Simulation summary

r²SCAN run on Co3FeS8 [R-3] finished: volume = 13.8 Å³ per atom